W₃TeS₅ (001) surface in C2/m | DFT (r2SCAN) | IP 4.14 eV